{"formula": "tetragonal B2AsP", "sg": "I-42d, no. 122", "case": "anion: P", "xc": "r2SCAN+rVV10", "energy of hydrolysis to PH3 [eV per H₂O]": -0.91}